Simulation summary

Calculations on the etch step (*N)2(*NH)Si(OH) + H2O(g) → (*N)2Si(OH)2···*NH2 (H2O adding across the Si-N back bond (to *NH)) on β-Si3N4(0001) slab capped with 6.0 OH/nm² and 6.0 NH/nm² (1.50 nm² supercell) with RPBE//r2SCAN+rVV10 (remark: r2SCAN+rVV10 missed its lab check on barriers; the surface is metastable, as it has a lower form) yield an intrinsic activation barrier (referenced to the adsorbed reactants) of 2.28 eV, a barrier height relative to the separated reactants of 2.05 eV and a reverse activation energy of 0.40 eV.
Calculations on the reaction [C2H3O2]* + Ru(PhEt)(Et-chd) → [C2H3O2]Ru(PhEt)* + Et-chd (Ru(PhEt)(Et-chd) = (1-ethyl-1,4-cyclohexadiene)(ethylbenzene)ruthenium) at a full inhibitor layer of acetic acid (bound by AcOH → C2H3O2* + ½ H2; 5.6 per nm²) on bare TiN(100) (1.78 nm² cell) with rev-vdW-DF2//r2SCAN+rVV10 (remark: not checked against measurements; from a constrained structure, not a true saddle; its electronic state is in doubt) yield a ΔE‡ (from the adsorbed state) of 5.32 eV.